Calculated properties

| compound | space group | system | functional | work function [eV] |
|---|---|---|---|---|
| (010)-oriented TiPdSi₂ surface | Pmc2₁, no. 26 | 9.5 Å slab | optB88-vdW | 4.67 |
| (111)-oriented L12 NbRu₃ surface | - | 6.7 Å slab | DFT (PBE) | 4.69 |
| WTe₂ | - | substitutional Sc impurity at the W site (Sc_W) in a sheet, on 1 of 12 sublattice sites | DFT (PBE) | 4.65 |
| MoGe2 | Pnma | (100) surface, 9.5 Å film | DFT (PBE) | 4.75 |